DFT results

Calculations on PdCaN (P4$_2$/mmc) with PBEsol with the coupling to phonons yield a Sommerfeld coefficient of 3.22 mJ/(mol K²). Calculations on PtSrP (P6$_3$/mmc) with PBEsol with the coupling to phonons yield a Sommerfeld coefficient of 6.04 mJ/(mol K²). With PBEsol with the coupling to phonons, we obtain for Al$_3$Re$_2$Ge (P4mm) a Sommerfeld coefficient of 33.20 mJ/(mol K²). With PBEsol with the coupling to phonons, we obtain for Ti3Ta2Sb (P4/mmm) a Sommerfeld coefficient of 24.41 mJ/(mol K²).